DFT results

Pca2₁ HfO2 with Ca on 6.25% and Ta on 12.5% of the cation sites, zero stress, one Hf26Ta4Ca2O64 special quasirandom structure (SQS) by PBEsol → mean static k value at fixed strain 25.2, long-axis (a) static dielectric constant, strain-clamped 21.4, κ along b (static, fixed strain) 29.9, κ along the polar axis c (static, fixed strain) 24.5